DFT results

Task: estimate the DD-PBE0 on HSE06 geometries result for a defect pair of a gallium vacancy defect and sulfur at the nitrogen position in wurtzite GaN in P63mc (charge -1, spin 1/2, about C1 symmetry).
Answer: sum of Ga atomic spin populations 0.00 electrons, sum of N atomic spin populations 0.98 electrons and sum of S atomic spin populations 0.03 electrons

Q: What does r²SCAN on HSE06 geometries give for vanadium (V, which isn't a vacancy) on Ga's site in InGaZnO4 in P2/m (Ga and Zn ordered in rows, charge 0, spin 1, about Cs symmetry)?
A: The sum of Ga atomic spin populations is 0.01 electrons, the sum of In atomic spin populations is 0.01 electrons, the sum of O atomic spin populations is 0.13 electrons, the sum of V atomic spin populations is 1.83 electrons and the sum of Zn atomic spin populations is 0.01 electrons.

Q: What does PBEsol on HSE06 geometries give for germanium at the phosphorus position in cubic GaP (charge 0, spin 1/2, about C1 symmetry) (remark: sensitive to the k-mesh)?
A: The sum of Ga atomic spin populations is 0.22 electrons, the sum of Ge atomic spin populations is 0.16 electrons and the sum of P atomic spin populations is 0.61 electrons.

Q: What does HSE06 give for Ga on Hf's site next to N on O's site in HfZrO4 in Pc (polar orthorhombic phase, Hf and Zr in alternate (001) planes, charge +1, spin 1/2, on the O site with 2 Hf and 1 Zr at a mean 2.11 Å, about C1 symmetry)?
A: The sum of Ga atomic spin populations is -0.01 electrons, the sum of Hf atomic spin populations is 0.01 electrons, the sum of N atomic spin populations is 0.80 electrons, the sum of O atomic spin populations is 0.20 electrons and the sum of Zr atomic spin populations is 0.00 electrons.